1. an interstitial O2 molecule in amorphous Ga-Zn oxide (Ga:Zn = 5:1), at a site beside a void where it rests at charge 0 as a triplet O2 molecule, with O bonded to no metal, and O bonded to no metal: DD-PBE0 (remark: a learned potential made the glass; not checked against measurements, and a related check on crystals missed; one site in one model) (0/2-) defect level below the bottom of the conduction band 1.60 eV, (0/-) defect level below the bottom of the conduction band 1.81 eV, (-/2-) defect level below the bottom of the conduction band 1.39 eV